| compound | symmetry | case | theory | remark | result |
|---|---|---|---|---|---|
| interstitial O near the interface of SiO2 on the polar faces of GaN | - | 0.2 Å into the GaN from interface 1, the Ga face, (0001), of GaN against SiO2, bonded to 2 Ga + 1 N at charge +2, bonded to 3 Ga at charge -2 | TASK | one site in one model; the same calculation in HSE06 missed its lab check | energy of the 0/-2 transition level relative to the valence-band edge of GaN 1.43 eV |
| ordered Hf0.5Zr0.5O2 | Pc, #7 | F–Sr complex (F_O–Sr_Hf), polar orthorhombic phase, Hf and Zr in alternate (001) planes, charge 0, spin 1/2, on the O site with 2 Hf and 1 Zr at a mean 2.11 Å, about C1 symmetry, nucleus: Hf with 7 O at 2.09 to 2.19 Å, 2.12 Å from the atom with the most spin | PBEsol on HSE06 geometries | this charge is never the stable one; the defect's images may have set the spin's place; the isotropic part lacks core polarization | isotropic hyperfine coupling constant of ¹⁷⁷Hf -12.9 MHz; ¹⁷⁷Hf dipolar HFC A_dip (A∥ = A_iso + 2A_dip) -0.33 MHz |